Computed values

hexagonal Ti3Pt3GeSi2 [#189] (+2% biaxial strain in the (0001) plane) was studied in PET-OMat-S (machine-learned potential), where its elastic strain energy equals 5.880 meV atom⁻¹ and its mean in-plane stress σ∥ (positive = tensile) equals 2.207 GPa.
cubic Cr6Cu2CN [#225] (+3.6% biaxial strain in the (111) plane, other dimensions held) was studied in r2SCAN meta-GGA, where its DOS near EF (about ±0.2 eV) equals 1.347 states/eV per atom, its elastic strain energy equals 43.86 meV atom⁻¹ and its mean in-plane stress σ∥ (positive = tensile) equals 16.68 GPa.
trigonal In2Ga2As3P [#156] was studied in GFN1-xTB (tight binding), where its average volume per atom equals 24.8 Å³/atom.
Within LAK, monoclinic PdCo3Ge4 [#6] is found to have a DOS near EF (about ±0.2 eV) of 0.379 states/eV per atom.
SnSi5C6 [Cm] was studied in GGA-PBEsol, where its average volume per atom equals 11.2 Å³/atom.
Within GGA-PBEsol, cubic CSiO4 [#216] is found to have an effective mass of electrons of 0.62 m₀.
Within r2SCAN meta-GGA, orthorhombic MnFeNi2P2 [#31] (+2% uniaxial strain along [100]) is found to have a DOS near EF (about ±0.4 eV) of 0.640 states/eV per atom, a DOS spin polarization near EF of -20.43 % and a maximum spin magnetic moment on a single atom of 2.964 μB.
orthorhombic BaNiOSe [#63] was studied in GGA-PBEsol, where its average volume per atom equals 19.3 Å³/atom.
B2 TiAl [Pm-3m] was studied in DFT-LDA, where its average volume per atom equals 15.3 Å³/atom.
SrH4As2O8 [P-1] was studied in SevenNet-0 (machine-learned potential), where its bulk modulus B equals 36 GPa.
tetragonal LuPd2 [#139] was studied in PET-OMat-S (machine-learned potential) (remark: without LO-TO splitting), where its highest optical phonon frequency at Γ equals 145 cm⁻¹.
Within DFT-LDA, orthorhombic Ta2VC3 [#71] (-1.5% biaxial strain in the (100) plane) is found to have a lattice parameter a of 3.088 angstrom, a lattice parameter b of 4.267 angstrom, a c lattice constant of 9.012 angstrom, a mass density of 12.56 g cm⁻³, an average nearest-neighbor distance of 2.128 angstrom and a shortest bond length from Ta to its first coordination sphere of 2.134 angstrom.
In the lab, CoFe (Pm-3m) shows a saturation moment per atom of 2.5 μB (0 K). rhombohedral CoFe [#166] was studied in PW91, where its net magnetic moment μ equals 2.06 μ_B/atom.
Within GGA-PBE, cubic W [#225] is found to have a DOS at the Fermi level of 1.363 states/eV per atom.
Within GLLB-SC, orthorhombic Mg3PAs [#67] (-3% biaxial strain in the (100) plane) is found to have a calculated VBM–CBM gap of 1.92 eV.
Sn2FeH6 [Fm-3m] was studied in MACE-MPA-0 (machine-learned potential), where its ΔEf equals 0.23 eV per atom.
Within GGA-PBE, cubic Li2AuSn [#216] (remark: doubtful: it includes the strain energy of another functional's geometry) is found to have a ΔEf of -0.52 eV per atom.
Within MACE-MPA-0 (machine-learned potential), zinc-blende GaAs (-1% uniaxial strain along [111]) is found to have an elastic strain energy of 0.830 meV atom⁻¹ and a uniaxial stress (+ tensile, − compressive) of -1.126 GPa.
In experiments on Co (Fm-3m), the Debye temperature is 410 K (cubic). β-Co was studied in vdW-DF2, where its Debye temperature ΘD from the average sound velocity equals 448.6 K.
A freestanding sheet of GeO was studied in r2SCAN meta-GGA, where its average nearest-neighbor distance equals 1.939 angstrom, its separation of the outermost nuclei along the surface normal equals 2.289 angstrom, its lattice parameter a equals 2.966 angstrom, its lattice parameter b equals 4.326 angstrom and its average distance from the Ge site to its 3 nearest neighbors equals 1.940 angstrom.
trigonal Ga3AlIn2N6 [#157] (+3% uniaxial strain along [1-100]) was studied in GGA-PBEsol, where its directionally averaged hole effective mass (harmonic mean) equals 0.362 m₀, its elastic strain energy equals 7.699 meV atom⁻¹ and its uniaxial stress (+ tensile, − compressive) equals 6.535 GPa.
Within GGA-PBEsol, orthorhombic GaAlNAs [#25] (-3% uniaxial strain along [001], other dimensions held) is found to have a DOS near EF (about ±0.2 eV) of 0.134 states/eV per atom, an elastic strain energy of 6.584 meV atom⁻¹ and a uniaxial stress (+ tensile, − compressive) of -4.380 GPa.
CuPt-ordered GaSb0.5As0.5 was studied in GGA-PBE (remark: doubtful), where its DOS near EF (about ±0.2 eV) equals 0.023 states/eV per atom.
Ca3Ru2O7 [I4/mmm] was studied in MACE-MPA-0 (machine-learned potential), where its G_VRH equals 45.99 GPa, its VRH-averaged elastic modulus E equals 125.3 GPa, its elastic stiffness constant C11 equals 205.4 GPa, its elastic stiffness constant C12 equals 112.8 GPa, its elastic stiffness constant C13 equals 127.7 GPa and its elastic stiffness constant C33 equals 226.3 GPa.